thermal ALD of Ir on Ir(111) using Ir(C2H4)2(acac) and O3, doses: 10 Pa for 2 s then 100 Pa for 10 s, with 5 s purges, acac: acetylacetonate | a mean-field microkinetic model on optB88-vdW//rev-vdW-DF2 (worse than guessing on published processes) (remark: this model missed its lab check; the model has no sink for the precursor's carbon, so any that stays limits growth; saturation is unsure, as dense layers rebuild the surface; self-limited growth) | net growth per cycle (GPC) of Ir at 200 °C: 1.7 atoms/nm² | net growth per cycle (GPC) of Ir at 300 °C: 3.7 atoms/nm²